Simulation summary

| crystal | space group | case | theory | result |
|---|---|---|---|---|
| Cu4Sn | I4/m, no. 87 | -1.6% equibiaxial strain in (001) | PET-MAD-S 1.6 (machine-learned potential) | lowest optical-branch frequency at the BZ center (negative for an imaginary mode) 103.2 cm^-1 |
| Ti2N2O | Cmc21 | - | r2SCAN | compression modulus 92 GPa |
| NiPdAu2Sn8 | I4/mmm, no. 139 | - | r2SCAN | volumetric mass density 8.953 g/cm^3; mean nearest-neighbour distance 2.767 Å; cell parameter a 6.499 Å; c lattice constant 13.25 Å; mean Pd–neighbor distance (8 nearest neighbors) 2.830 Å; mean Ni–neighbor distance (8 nearest neighbors) 2.734 Å |
| HgGa4Sb4Te | R3m, no. 160 | - | PBEsol | Hill-averaged shear modulus GH 26.04 GPa; E_Hill 66.37 GPa; C11 85.96 GPa; C12 29.93 GPa; C13 28.05 GPa; C33 98.45 GPa |
| Li2AgSn | Fm-3m, no. 225 | - | r2SCAN-L | density of states N(E) averaged over approximately EF ± 0.2 eV 0.300 states/eV per atom; Fermi velocity averaged over the Fermi surface 10.16 10⁵ m/s |
| Cu2CdSnSSe3 | Cm, no. 8 | - | HSE06 | computed band-gap energy 0.82 eV |
| TiSi5C6 | P3m1 | - | PET-MAD-S 1.6 (machine-learned potential) | C44 97.74 GPa; Poisson's ratio (Hill) 0.217 |
| Si5C3 | R3m, no. 160 | uniaxial [0001] strain of -2% | MACE-MPA-0 (machine-learned potential) | lowest optical-branch frequency at the BZ center (negative for an imaginary mode) 93.52 cm^-1 |